Computed values

r2SCAN+SOC run on Y₃PdAl₅(101̄0) surface (space group P6̄2m), 6.0 Å slab finished: WF = 3.2 eV